First-principles data

formula & case & method & remark & result \\
\hline
ZrO2/SiO2 on Si(001) & Si dangling bond (backed by two Si and one O) (charge -1; 0.1 Å into the Si from the Si/SiO2 interface at the channel's lower face; nearest its centre are Si at 0.0 Å, O at 1.7 Å and Si at 2.4 Å) in a stack & PBEsol on HSE06 geometries & atoms' shifts narrowly missed their lab check; one small model of the interface & defect-induced O 1s BE shift in the initial-state approximation (one atom, 4.0 Å from the defect center) -0.17 eV; defect-induced Si 2p XPS binding energy shift in the initial-state approximation, averaged over 3 atoms located 4.0 Å from the center of the defect -0.31 eV; defect-induced Si 2p BE shift in the initial-state approximation (one atom, 4.1 Å from the defect center) -0.28 eV; defect-induced chemical shift of the oxygen 1s binding energy (initial state, one atom, lower-valued of 2 environments at 4.2 Å from the defect centre) -0.22 eV; defect-induced chemical shift of the oxygen 1s binding energy (initial state, one atom, higher-valued of 2 environments at 4.2 Å from the defect centre) -0.15 eV; defect-induced O 1s BE shift in the initial-state approximation (one atom, 4.3 Å from the defect center) -0.15 eV \\
amorphous InGaZn$_4$O$_7$ with an amorphous HfO$_2$ overlayer & In on Hf's site (charge +1; 0.6 Å into the amorphous HfO2 from the interface; nearest its centre are In at 0.0 Å, O at 2.0 Å and O at 2.0 Å) in a stack & PBEsol on HSE06 geometries & atoms' shifts narrowly missed their lab check; one small model of the interface; includes a wider rearrangement of the stack & defect-induced chemical shift of the oxygen 1s binding energy (initial state, one atom, lower-valued of 2 environments at 2.0 Å from the defect centre) -0.15 eV; defect-induced chemical shift of the oxygen 1s binding energy (initial state, one atom, higher-valued of 2 environments at 2.0 Å from the defect centre) -0.07 eV; defect-induced chemical shift of the oxygen 1s binding energy (initial state, one atom, lower-valued of 2 environments at 2.1 Å from the defect centre) 0.05 eV; defect-induced chemical shift of the oxygen 1s binding energy (initial state, one atom, higher-valued of 2 environments at 2.1 Å from the defect centre) 2.72 eV; defect-induced O 1s BE shift in the initial-state approximation (one atom, 2.2 Å from the defect center) 0.19 eV; defect-induced O 1s BE shift in the initial-state approximation (one atom, 2.8 Å from the defect center) 1.65 eV \\
amorphous In$_2$O$_3$ with an amorphous HfO$_2$ overlayer & Al on In's site with added H (charge +3; 4.1 Å into the amorphous In2O3 from the interface; nearest its centre are O at 1.1 Å, Al at 1.6 Å and H at 1.6 Å) in a stack & PBEsol on HSE06 geometries & atoms' shifts narrowly missed their lab check; one small model of the interface; includes a wider rearrangement of the stack & defect-induced O 1s BE shift in the initial-state approximation (one atom, 1.1 Å from the defect center) 0.59 eV; defect-induced O 1s BE shift in the initial-state approximation (one atom, 2.1 Å from the defect center) -0.10 eV; defect-induced O 1s BE shift in the initial-state approximation (one atom, 2.5 Å from the defect center) 1.63 eV; defect-induced In 3d BE shift in the initial-state approximation (one atom, 2.8 Å from the defect center) 0.46 eV; defect-induced chemical shift of the oxygen 1s binding energy (initial state, one atom, lower-valued of 2 environments at 2.8 Å from the defect centre) 0.34 eV; defect-induced chemical shift of the oxygen 1s binding energy (initial state, one atom, higher-valued of 2 environments at 2.8 Å from the defect centre) 0.51 eV \\
amorphous HfO2 on amorphous InGa3Zn2O8 & Sn on Ga's site with added H (charge +2; 2.3 Å into the amorphous InGa3Zn2O8 from the interface; nearest its centre are O at 1.3 Å, O at 1.8 Å and O at 2.2 Å) in a stack & PBEsol on HSE06 geometries & atoms' shifts narrowly missed their lab check; one small model of the interface; includes a wider rearrangement of the stack; atoms move off their sites & defect-induced O 1s BE shift in the initial-state approximation (one atom, 2.4 Å from the defect center) -0.27 eV; defect-induced O 1s BE shift in the initial-state approximation (one atom, 3.4 Å from the defect center) 0.26 eV; defect-induced Ga 2p BE shift in the initial-state approximation (one atom, 3.4 Å from the defect center) -0.02 eV; defect-induced In 3d BE shift in the initial-state approximation (one atom, 3.6 Å from the defect center) 0.10 eV; defect-induced O 1s BE shift in the initial-state approximation (one atom, 3.6 Å from the defect center) 0.01 eV; defect-induced O 1s BE shift in the initial-state approximation (one atom, 3.7 Å from the defect center) 0.22 eV \\